crystal & space group & system & theory & remark & calculated E$_{g}$ [eV] \\
\hline
trigonal Nb1 Ta2 & P-3m1 & fixed NbMo$_{2}$ cell & DFT-PBEsol & - & 0.00 \\
tetragonal Br4 Cs1 I2 Na1 Pd1 & I-4m2 & - & DFT (LDA) & - & 0.00 \\
Ta2TiRuO8 & P2/m & - & TPSS & - & 0.00 \\
rhombohedral As4 Cd1 In4 S1 & R3m & +1.5% biaxial strain parallel to (10-10), zero out-of-plane strain & r²SCAN+D3(BJ) & - & 0.00 \\
trigonal Cd1 Pb1 S2 & P3m1 & - & r²SCAN+rVV10 & - & 1.36 \\
cubic Ge1 Os1 & P2$_{1}$3 & biaxially strained by -0.8% in the (111) plane & GW (G0W0 from PBE) & doubtful: the step to a band edge, which was taken from another method's bands, may not hold here & 0.58 \\
Ga4N3Sb & P3m1 & - & DFT-r2SCAN & - & 0.00 \\
orthorhombic Cd1 Mg1 O3 Zn1 & Imm2 & uniaxial strain ∥ [100]: +3% & PBE0@PBE & - & 2.97 \\